First-principles data

α-quartz SiO₂(10-10) with 7.6 × 10¹⁴ vicinal silanols cm⁻², etch step (*O)Si(OH)3 + H2O(g) → *OH + Si(OH)4(g) (H2O breaking the last Si-O back bond; once the site has reacted with 2 H2O), simulation box with 1.31 nm² in-plane area / r2SCAN+rVV10 / highest occupied orbital energy of the initial slab on the absolute vacuum scale: -8.03 eV / lowest unoccupied orbital energy of the initial slab on the absolute vacuum scale: -1.66 eV / vacuum-referenced energy of the slab's highest occupied state after reaction and desorption of any volatile product: -8.35 eV / bottom of the slab's unoccupied states relative to vacuum at the end of the step, with any evolved gas removed: -2.05 eV
Si(100)-2×1 with the dangling bond of every dimer atom saturated by one F, etch step Cl2(g) → Cl (on a further Si and a further Si) + Cl (on the site's own Si), with the surface's Si-Si parted (the first reaction of Cl2 near the Si-Si back bond of (*Si)2SiF2; once the site has reacted with 1 F2), simulation box with 1.18 nm² in-plane area / r2SCAN+rVV10 (remark: its k-points omit Γ, so the gap may be too wide) / highest occupied orbital energy of the initial slab on the absolute vacuum scale: -6.76 eV / lowest unoccupied orbital energy of the initial slab on the absolute vacuum scale: -5.31 eV